First-principles data

Task: estimate the r²SCAN+rVV10 result for PtGeSe (P2$_{1}$3, cubic).
Answer: max(m$_{e}$*, m$_{h}$*) over all directions 0.67 m_e